When SnPdRh2 in I4/mmm is calculated with r2SCAN, the volume per atom is 15.4 Å3/atom. When CsRb2O in C2/c is calculated with r²SCAN+rVV10, the volume per atom is 47.2 Å3/atom. We ran r2SCAN on In3RhSc2YGe2 in Amm2 and found that its volume per atom is 20.5 Å3/atom. We ran r2SCAN on In5CuCa6 in Cmmm and found that its volume per atom is 27.3 Å3/atom.